Simulation summary

Within r2SCAN + SOC, n-type conduction in MgTe in R3m is found to have an absolute Seebeck coefficient S(T = 900 K) at doping level N = 1e+18 cm⁻³ of -540 μV/K, an absolute Seebeck coefficient S(T = 900 K) at doping level N = 1e+19 cm⁻³ of -353 μV/K, an absolute Seebeck coefficient S(T = 900 K) at doping level N = 1e+20 cm⁻³ of -221 μV/K and an absolute Seebeck coefficient S(T = 900 K) at doping level N = 1e+21 cm⁻³ of -119 μV/K.

Within HSE06 + SOC, electrons in K2SiAs2 in Ibam is found to have a highest power factor normalised by the relaxation time at room temperature of 8.9 ×10¹⁰ W/(m K² s), a highest power factor normalised by the relaxation time at 600 K of 26 ×10¹⁰ W/(m K² s) and a highest power factor normalised by the relaxation time at 900 K of 45 ×10¹⁰ W/(m K² s).

Within r2SCAN+rVV10, Cs2AgI3 in Pnma is found to have a mean vibrational wavenumber of the Cs sublattice of 55 cm⁻¹, a mean vibrational wavenumber of the Ag sublattice of 66 cm⁻¹ and a mean vibrational wavenumber of the I sublattice of 65 cm⁻¹.

Within DFT (r2SCAN), Ca5Ge3 in I4/mcm is found to have a mean vibrational wavenumber of the Ca sublattice of 156 cm⁻¹ and a mean vibrational wavenumber of the Ge sublattice of 126 cm⁻¹.